| crystal | symmetry | method | remark | difference between the lowest direct and fundamental band gaps (E_dir − Eg) in DD-r2SCANH [eV] |
|---|---|---|---|---|
| sulvanite-type Cu3VTe4 | - | DD-r2SCANH with spin-orbit coupling | - | 0.30 |
| BaSnAs2 | C2/c | DD-r2SCANH with spin-orbit coupling | - | 0.00 |
| PrCdPSe | P3m1 | DD-r2SCANH | 4f levels left out | 0.67 |
| ordered K0.5Na0.5NbTe2 | Pnnm | DD-r2SCANH with spin-orbit coupling | - | 0.00 |
| Cd7Zn2(OH)Se2S6Cl | P2_1/m | DD-r2SCANH with spin-orbit coupling | - | 0.00 |
| Rb2AgVSe4 | Fddd | DD-r2SCANH with spin-orbit coupling | - | 0.15 |
| Zn2BeWN4 | I-4 | DD-r2SCANH with spin-orbit coupling | - | 0.33 |
| Ga2Si2O7 | C2/m | DD-r2SCANH with spin-orbit coupling | - | 0.00 |